PbSbS₂Br (C2/m), uniaxial [100] strain of +2% / WC / atomic volume: 28.3 Å³ per atom
moissanite-6H (SiC) / hybrid DFT (HSE06) / calculated Eg (direct): 4.168 eV [experiment: SiC (3C, F-43m): smallest direct gap = 6.0 eV (298 K)]
CoGe (P2₁3), same cell size and shape as CoSi / PET-MAD-S 1.6 (machine-learned potential) / lowest Γ-point phonon frequency excluding acoustic modes (imaginary reported as negative): 177.7 cm^-1
Hg₂ZnTe₃ (Imm2), uniaxial [010] strain of +2% / CHGNet 0.3.0 (machine-learned potential) (remark: doubtful: it relaxed to a cell whose proportions differ from the given one's by over 8%) / total energy per atom referenced to zero strain: 0.062 meV per atom / uniaxial stress σ (positive in tension): 0.029 GPa
ordered Ge₀.₃Si₀.₇ (R3m), -0.8% biaxial strain parallel to (010) / GFN1-xTB (tight binding) (remark: doubtful: the gap is so narrow that the bands may be inverted) / directionally averaged hole effective mass (harmonic mean): 0.206 m0
Mn6PtAl2 (P-62m) / PET-OMat-S (machine-learned potential) / ΔHf: -0.05 eV/atom
SiSn (P-6m2) / DFT (PBEsol) / D_calc: 4.536 g/cm^3 / ⟨dNN⟩: 2.535 Å / length of lattice vector a: 4.229 Å / c: 13.88 Å / Sn-site bond length averaged over the 4 nearest neighbours: 2.623 Å
HgZnS2 (P3m1) / Stillinger-Weber (force field) / atomic volume: 22.3 Å³ per atom